Relaxed structures from a DFT study of Mg on Ga's site at the Ga core of the 30° Shockley partial in GaP (F-43m)

They can include metastable forms and reference structures, such as a clean host or a free molecule. Learned potentials proposed many of the starting structures, and made any amorphous part.

The defect in the dipole's cell (Ga287MgP288, charge +1), relaxed in r2SCAN:
576
Lattice="20.6184 -18.908 0.9328 19.5518 18.908 -0.8187 0 0 15.4207" pbc="T T T"
P 12.018 9.041 -0.345
Ga 27.621 9.83 -0.277
P 16.537 5.892 -0.174
Ga 25.435 6.682 -0.182
P 18.74 9.033 -0.158
P 25.411 9.034 -0.196
Ga 14.261 9.829 -0.229
P 14.281 12.193 -0.213
P 21.071 2.74 -0.058
Ga 16.602 3.538 -0.107
Ga 23.282 3.531 -0.075
P 23.224 5.888 -0.137
Ga 18.765 6.675 -0.14
Ga 20.965 9.817 -0.15
P 20.968 12.176 -0.122
Ga 16.521 12.975 -0.136
Ga 23.188 12.96 -0.146
P 16.583 15.338 -0.058
P 23.213 15.319 -0.078
Ga 18.822 16.128 -0.031
P 12.475 -0.442 0.142
Ga 14.631 0.396 0.055
Ga 21.188 0.383 0.053
Ga 25.808 -2.768 0.246
P 30.302 -3.51 0.348
Ga 12.496 -2.806 0.277
Ga 10.316 -6.055 0.45
Ga 30.369 -5.864 0.468
P 10.348 -3.741 0.455
P 8.071 -6.738 0.568
Ga 5.864 -2.79 0.685
Mg 32.643 -2.707 0.813
P 5.905 -0.413 0.817
Ga 3.756 0.422 0.919
P 39.62 -0.407 1.043
Ga 37.411 0.393 1.099
P 4.06 2.769 1.15
Ga 6.33 3.539 1.217
P 32.871 -0.265 1.253
P 6.386 5.9 1.317
Ga 33.167 3.627 1.447
P 33.204 5.973 1.479
Ga 8.642 6.658 1.5
P 9.214 -0.6 1.614
P 10.988 2.695 1.624
P 30.943 2.937 1.638
Ga 28.749 6.752 1.631
P 28.742 9.091 1.637
Ga 10.898 9.865 1.554
Ga 13.216 3.529 1.734
P 13.165 5.889 1.658
P 26.557 5.91 1.737
Ga 15.403 6.675 1.737
P 15.388 9.034 1.71
Ga 24.298 9.816 1.74
P 17.729 2.744 1.845
Ga 26.601 3.553 1.809
P 19.887 5.888 1.796
Ga 22.107 6.673 1.791
P 22.08 9.031 1.775
Ga 17.621 9.821 1.766
P 17.637 12.182 1.793
P 24.295 12.172 1.764
Ga 19.866 12.97 1.816
P 28.903 -0.392 1.933
P 24.402 2.746 1.857
Ga 19.95 3.53 1.859
P 19.919 15.332 1.889
Ga 22.144 16.129 1.876
P 15.658 -0.399 2.036
P 22.316 -0.408 1.991
Ga 11.306 0.374 1.995
Ga 17.87 0.391 1.997
Ga 24.518 0.387 1.974
P 18.007 -16.142 2.112
Ga 20.233 -15.345 2.082
P 20.229 -3.546 2.111
Ga 15.781 -2.756 2.134
Ga 22.45 -2.766 2.118
P 20.297 -12.984 2.161
Ga 15.87 -12.166 2.221
Ga 22.529 -12.201 2.173
P 15.87 -9.814 2.244
P 22.548 -9.839 2.202
Ga 24.784 -9.061 2.246
Ga 18.093 -9.038 2.202
P 18.067 -6.682 2.187
P 24.772 -6.698 2.222
Ga 20.291 -5.903 2.174
P 13.576 -3.557 2.222
P 26.945 -3.545 2.215
Ga 29.177 -2.741 2.221
Ga 30.95 0.676 2.231
Ga 13.615 -5.914 2.263
Ga 27.009 -5.911 2.289
Ga 9.19 -2.887 2.306
P 29.283 -9.871 2.39
Ga 11.419 -9.061 2.373
P 11.406 -6.715 2.399
P 31.54 -6.662 2.429
Ga 6.956 -5.959 2.51
P 6.976 -3.608 2.559
Ga 7.21 0.39 2.628
Ga 33.806 -5.9 2.656
P 33.908 -3.565 2.774
Ga 36.12 -2.793 2.844
P 2.729 -0.409 2.851
Ga 0.532 0.402 2.898
P 36.333 -0.417 3.019
Ga 34.158 0.418 3.096
P 7.499 2.707 3.132
P 34.263 2.797 3.331
Ga 32.099 6.744 3.425
Ga 9.78 3.442 3.477
P 9.776 5.83 3.458
P 12.018 9.038 3.507
Ga 29.876 3.729 3.575
P 29.858 6.045 3.555
Ga 12.014 6.66 3.559
Ga 14.266 9.809 3.633
Ga 27.629 9.847 3.583
P 14.354 2.74 3.704
P 27.731 2.764 3.72
P 16.531 5.886 3.681
P 23.23 5.893 3.718
Ga 18.762 6.672 3.715
Ga 25.442 6.69 3.669
P 18.742 9.032 3.696
P 25.417 9.045 3.659
Ga 20.969 9.82 3.705
P 14.292 12.167 3.651
P 20.98 12.182 3.733
Ga 16.527 12.964 3.727
Ga 23.204 12.972 3.709
P 21.078 2.743 3.797
Ga 16.591 3.528 3.751
Ga 23.287 3.535 3.778
P 16.615 15.326 3.823
P 23.257 15.336 3.776
Ga 18.838 16.125 3.843
P 19.01 -0.402 3.921
P 25.616 -0.406 3.929
Ga 14.48 0.392 3.933
Ga 21.215 0.388 3.912
Ga 27.81 0.38 3.866
P 21.334 -16.139 4.001
Ga 23.574 -15.342 4.016
Ga 19.116 -2.759 4.031
P 12.235 -0.416 4.039
Ga 16.919 -15.324 4.059
P 16.972 -12.965 4.129
P 23.643 -12.982 4.102
Ga 19.194 -12.185 4.096
P 19.203 -9.825 4.126
Ga 21.432 -9.047 4.126
P 21.411 -6.688 4.11
Ga 16.957 -5.901 4.117
Ga 23.642 -5.912 4.135
P 23.578 -3.552 4.07
P 16.903 -3.545 4.059
Ga 12.442 -2.768 4.136
Ga 25.802 -2.763 4.105
Ga 25.887 -12.203 4.167
P 25.918 -9.836 4.186
Ga 14.763 -9.039 4.183
P 14.741 -6.688 4.175
P 28.176 -6.671 4.239
P 30.455 -3.444 4.221
P 12.548 -9.827 4.268
Ga 28.163 -9.051 4.289
Ga 10.26 -5.892 4.314
Ga 30.42 -5.837 4.319
P 10.223 -3.504 4.325
P 8.062 -6.711 4.427
Ga 5.935 -2.79 4.535
Ga 32.775 -2.756 4.641
P 6.181 -0.423 4.631
Ga 3.933 0.396 4.746
Ga 31.022 0.64 4.73
P 39.596 -0.411 4.92
P 33.071 -0.409 5.028
Ga 37.405 0.402 4.966
P 4.089 2.758 4.996
Ga 6.348 3.529 5.057
P 6.396 5.895 5.161
Ga 33.199 3.646 5.269
P 33.214 5.984 5.332
Ga 8.646 6.658 5.346
P 31.005 2.888 5.435
Ga 10.899 9.854 5.407
P 10.945 2.67 5.504
P 13.153 5.871 5.517
Ga 28.747 6.76 5.498
P 28.741 9.097 5.502
Ga 13.195 3.504 5.598
Ga 26.604 3.554 5.626
P 19.888 5.888 5.65
P 26.557 5.913 5.592
Ga 15.397 6.658 5.595
Ga 22.108 6.673 5.643
P 15.389 9.019 5.57
P 22.08 9.029 5.63
Ga 17.623 9.812 5.623
Ga 24.297 9.812 5.596
P 24.29 12.166 5.626
P 17.733 2.744 5.696
P 24.405 2.749 5.714
Ga 19.952 3.531 5.71
P 17.644 12.174 5.651
Ga 19.873 12.966 5.67
P 19.938 15.329 5.749
Ga 22.16 16.135 5.725
P 15.676 -0.404 5.834
P 29.089 -0.338 5.769
Ga 17.881 0.391 5.82
Ga 24.525 0.391 5.843
Ga 20.236 -15.338 5.939
P 22.321 -0.404 5.864
P 18.011 -16.136 5.966
P 20.299 -12.977 6.015
Ga 22.53 -12.189 6.028
P 18.069 -6.679 6.048
Ga 20.293 -5.901 6.032
P 13.577 -3.562 6.043
P 20.232 -3.543 5.974
P 27.001 -3.522 6.05
Ga 15.781 -2.76 5.973
Ga 22.453 -2.762 5.978
Ga 11.177 0.365 6.045
Ga 15.881 -12.162 6.071
P 15.874 -9.811 6.103
P 22.555 -9.827 6.056
Ga 18.097 -9.035 6.06
Ga 24.793 -9.049 6.101
P 24.789 -6.683 6.075
Ga 13.618 -5.917 6.102
Ga 27.03 -5.893 6.138
Ga 29.243 -2.691 6.069
P 29.284 -9.869 6.242
Ga 11.419 -9.063 6.193
P 11.408 -6.719 6.19
P 31.536 -6.671 6.288
Ga 6.951 -5.969 6.381
Ga 9.159 -2.884 6.375
Ga 33.794 -5.93 6.495
P 6.952 -3.623 6.455
P 33.848 -3.563 6.59
Ga 36.109 -2.781 6.677
P 2.759 -0.401 6.651
Ga 0.554 0.404 6.723
Ga 7.081 0.408 6.682
P 36.314 -0.411 6.895
Ga 34.138 0.434 6.936
P 7.462 2.736 7.009
P 9.156 -0.594 7.061
P 34.262 2.793 7.165
Ga 9.757 3.462 7.346
P 9.768 5.844 7.315
Ga 32.097 6.756 7.271
Ga 29.885 3.638 7.357
P 29.88 5.98 7.395
Ga 12.012 6.661 7.415
P 12.018 9.039 7.362
Ga 27.62 9.832 7.445
P 16.539 5.886 7.536
Ga 25.435 6.682 7.522
P 25.411 9.035 7.515
Ga 14.264 9.813 7.482
P 14.289 12.18 7.5
P 14.376 2.739 7.556
P 27.722 2.783 7.564
Ga 16.601 3.534 7.603
Ga 23.283 3.534 7.629
P 23.224 5.89 7.575
Ga 18.766 6.672 7.57
P 18.744 9.029 7.553
Ga 20.968 9.814 7.561
P 20.974 12.173 7.591
Ga 16.531 12.964 7.579
Ga 23.192 12.96 7.566
P 23.221 15.318 7.637
Ga 27.9 0.433 7.656
P 21.072 2.742 7.653
P 16.594 15.33 7.664
Ga 18.837 16.129 7.69
P 18.976 -0.399 7.782
P 25.699 -0.397 7.768
Ga 14.629 0.396 7.766
Ga 21.191 0.386 7.77
P 21.342 -16.138 7.852
Ga 16.931 -15.331 7.912
Ga 23.583 -15.345 7.863
P 23.646 -12.984 7.95
P 16.885 -3.54 7.915
P 23.607 -3.541 7.918
Ga 19.101 -2.755 7.885
Ga 25.842 -2.759 7.944
P 12.473 -0.442 7.852
P 16.972 -12.971 7.983
Ga 19.197 -12.186 7.952
Ga 25.892 -12.213 8.016
P 19.208 -9.826 7.981
P 25.919 -9.842 8.039
Ga 14.754 -9.035 8.037
Ga 21.437 -9.044 7.981
P 14.726 -6.681 8.032
P 21.422 -6.684 7.964
Ga 16.946 -5.897 7.973
Ga 23.654 -5.904 7.987
Ga 12.494 -2.806 7.988
P 12.529 -9.804 8.123
Ga 28.163 -9.06 8.145
P 28.171 -6.678 8.095
P 30.426 -3.466 8.087
Ga 10.315 -6.053 8.162
Ga 30.413 -5.863 8.184
P 10.347 -3.741 8.167
P 8.071 -6.736 8.286
Ga 5.869 -2.789 8.398
Ga 32.702 -2.786 8.487
P 5.906 -0.412 8.532
Ga 3.757 0.423 8.637
P 32.966 -0.409 8.822
P 39.627 -0.407 8.773
Ga 37.424 0.399 8.828
P 4.06 2.771 8.863
Ga 6.331 3.539 8.927
P 6.386 5.9 9.028
Ga 33.223 3.64 9.115
Ga 30.985 0.636 9.228
P 33.21 5.976 9.176
Ga 8.641 6.654 9.209
P 9.214 -0.601 9.326
P 10.987 2.694 9.334
P 30.994 2.919 9.31
Ga 28.76 6.727 9.338
Ga 10.897 9.844 9.267
Ga 13.215 3.527 9.443
P 13.164 5.886 9.368
P 26.559 5.912 9.445
Ga 15.405 6.666 9.446
P 15.393 9.023 9.417
P 28.747 9.072 9.353
Ga 26.598 3.558 9.486
P 19.885 5.887 9.508
Ga 22.105 6.674 9.5
P 22.08 9.03 9.487
Ga 17.624 9.815 9.476
Ga 24.298 9.815 9.451
P 17.642 12.177 9.506
P 24.296 12.171 9.477
Ga 19.871 12.965 9.527
P 17.727 2.744 9.556
P 24.405 2.747 9.562
Ga 19.947 3.531 9.567
P 19.929 15.327 9.603
Ga 22.152 16.129 9.589
P 15.654 -0.4 9.746
P 22.341 -0.403 9.699
P 28.992 -0.392 9.687
Ga 11.306 0.373 9.705
Ga 17.865 0.391 9.707
Ga 24.553 0.391 9.674
P 18.014 -16.14 9.825
Ga 20.242 -15.342 9.795
P 20.233 -3.543 9.817
Ga 15.779 -2.757 9.845
Ga 22.455 -2.762 9.819
P 20.299 -12.981 9.871
Ga 15.882 -12.167 9.924
Ga 22.533 -12.197 9.883
P 22.554 -9.834 9.911
Ga 18.095 -9.038 9.91
P 18.069 -6.681 9.896
P 24.785 -6.688 9.93
Ga 20.294 -5.901 9.881
P 13.574 -3.559 9.933
P 26.99 -3.534 9.912
P 15.872 -9.816 9.952
Ga 24.791 -9.055 9.956
Ga 13.614 -5.916 9.973
Ga 27.025 -5.907 10
Ga 9.192 -2.887 10.018
Ga 29.243 -2.763 9.971
P 29.28 -9.873 10.101
Ga 11.418 -9.064 10.082
P 11.404 -6.718 10.11
P 31.532 -6.681 10.15
Ga 6.956 -5.956 10.224
P 6.978 -3.606 10.273
Ga 7.213 0.39 10.339
Ga 33.788 -5.934 10.35
P 33.827 -3.56 10.412
Ga 36.093 -2.788 10.527
P 2.727 -0.41 10.568
Ga 0.529 0.402 10.624
P 36.263 -0.411 10.729
Ga 34.086 0.444 10.803
P 7.5 2.707 10.843
P 34.248 2.799 11.029
Ga 32.106 6.729 11.13
Ga 9.781 3.44 11.187
P 9.775 5.828 11.168
P 12.017 9.031 11.22
Ga 29.853 3.643 11.27
P 29.878 5.976 11.256
Ga 12.014 6.655 11.271
Ga 14.264 9.805 11.329
Ga 27.63 9.841 11.29
P 14.288 12.163 11.344
P 14.353 2.74 11.414
P 27.698 2.779 11.429
P 16.53 5.885 11.394
P 23.228 5.892 11.427
Ga 18.761 6.672 11.427
Ga 25.439 6.689 11.377
P 18.741 9.031 11.409
P 25.417 9.043 11.368
Ga 20.968 9.818 11.417
P 20.981 12.18 11.445
Ga 16.521 12.965 11.43
Ga 23.204 12.97 11.42
P 21.076 2.743 11.504
Ga 16.59 3.527 11.463
Ga 23.284 3.536 11.483
P 16.59 15.331 11.51
P 23.259 15.334 11.488
Ga 18.822 16.125 11.536
P 19.009 -0.404 11.626
P 25.657 -0.409 11.631
Ga 14.478 0.392 11.644
Ga 21.214 0.387 11.611
Ga 27.838 0.436 11.593
P 21.334 -16.14 11.717
Ga 23.574 -15.344 11.73
Ga 19.116 -2.76 11.738
P 12.234 -0.417 11.75
Ga 16.928 -15.334 11.77
P 16.964 -12.974 11.84
P 23.64 -12.984 11.814
Ga 19.192 -12.19 11.807
P 19.2 -9.829 11.836
Ga 21.43 -9.049 11.835
P 21.411 -6.689 11.817
Ga 16.955 -5.905 11.826
Ga 23.643 -5.914 11.842
P 23.578 -3.55 11.766
P 16.902 -3.548 11.767
Ga 12.442 -2.769 11.848
Ga 25.804 -2.773 11.797
Ga 25.884 -12.208 11.878
P 25.913 -9.841 11.897
Ga 14.761 -9.047 11.892
P 14.739 -6.694 11.884
P 12.545 -9.841 11.975
Ga 28.158 -9.063 12.004
P 28.164 -6.684 11.955
Ga 10.26 -5.895 12.025
P 10.224 -3.506 12.037
P 30.419 -3.482 11.968
P 8.062 -6.716 12.137
Ga 30.41 -5.877 12.052
Ga 5.936 -2.789 12.247
P 6.184 -0.423 12.341
Ga 32.715 -2.804 12.354
Ga 3.936 0.394 12.457
P 39.553 -0.41 12.627
P 32.946 -0.414 12.708
Ga 37.349 0.399 12.699
P 4.089 2.756 12.708
Ga 6.347 3.526 12.768
P 6.394 5.891 12.872
Ga 33.209 3.641 12.995
P 33.204 5.978 13.045
Ga 8.644 6.653 13.057
Ga 10.895 9.85 13.122
Ga 30.962 0.619 13.168
P 10.946 2.671 13.215
P 30.982 2.91 13.194
P 13.152 5.872 13.229
Ga 28.753 6.736 13.198
P 28.745 9.078 13.199
Ga 13.196 3.505 13.309
P 26.553 5.915 13.3
Ga 15.395 6.666 13.305
P 15.383 9.028 13.277
P 22.078 9.028 13.341
Ga 17.618 9.817 13.331
Ga 24.296 9.811 13.306
P 24.29 12.165 13.336
P 17.732 2.744 13.406
P 24.393 2.745 13.418
Ga 19.952 3.53 13.42
Ga 26.583 3.562 13.363
P 19.887 5.887 13.36
Ga 22.107 6.672 13.354
P 17.637 12.179 13.357
Ga 19.867 12.968 13.377
P 19.924 15.331 13.448
Ga 22.149 16.134 13.429
P 15.676 -0.405 13.543
Ga 17.88 0.39 13.527
Ga 24.515 0.387 13.54
P 22.314 -0.409 13.558
P 28.958 -0.41 13.554
P 17.996 -16.141 13.685
Ga 20.227 -15.343 13.652
P 20.29 -12.983 13.728
Ga 22.523 -12.196 13.739
Ga 20.29 -5.905 13.741
P 20.23 -3.547 13.68
Ga 15.782 -2.762 13.683
Ga 22.451 -2.767 13.682
Ga 15.877 -12.169 13.786
P 15.869 -9.817 13.814
P 22.545 -9.836 13.766
Ga 24.782 -9.062 13.813
Ga 18.093 -9.04 13.77
P 18.066 -6.683 13.757
P 24.77 -6.698 13.786
Ga 13.618 -5.921 13.812
P 13.578 -3.565 13.753
P 26.932 -3.549 13.752
Ga 29.167 -2.795 13.825
Ga 11.178 0.365 13.755
Ga 11.419 -9.071 13.903
P 11.408 -6.726 13.899
Ga 27.007 -5.919 13.857
P 29.28 -9.877 13.955
P 31.532 -6.684 14.011
Ga 6.95 -5.969 14.089
Ga 9.159 -2.885 14.086
Ga 33.795 -5.922 14.185
P 6.952 -3.623 14.165
P 33.845 -3.591 14.239
Ga 36.067 -2.796 14.368
P 2.752 -0.402 14.353
Ga 0.544 0.4 14.422
Ga 7.083 0.408 14.392
P 36.218 -0.412 14.605
P 7.463 2.736 14.72
P 9.157 -0.594 14.771
Ga 34.028 0.46 14.768
P 34.243 2.818 14.899
P 9.768 5.844 15.027
Ga 32.091 6.749 14.999
Ga 9.758 3.463 15.057
P 29.866 5.989 15.109
Ga 12.012 6.665 15.127
Ga 29.848 3.652 15.159
P 14.377 2.74 15.268
P 27.692 2.777 15.282
Ga 27.809 0.426 15.449
P 18.974 -0.401 15.487
P 25.628 -0.408 15.476
P 21.337 -16.143 15.561
Ga 16.917 -15.326 15.632
Ga 23.577 -15.35 15.572
P 23.581 -3.552 15.63
P 16.886 -3.541 15.625
Ga 19.103 -2.757 15.595
P 16.966 -12.968 15.7
P 23.639 -12.991 15.66
Ga 19.191 -12.188 15.666
Ga 25.884 -12.224 15.727
P 25.905 -9.858 15.75
P 19.202 -9.829 15.692
Ga 21.431 -9.05 15.693
P 14.725 -6.683 15.742
P 21.412 -6.69 15.675
Ga 16.945 -5.899 15.683
Ga 23.642 -5.914 15.701
P 12.527 -9.809 15.834
Ga 14.751 -9.038 15.75
P 28.143 -6.71 15.809
Ga 28.146 -9.078 15.857
